Ba₆ZrO₈ [Fm3̄m] by r2SCAN -> K0 80 GPa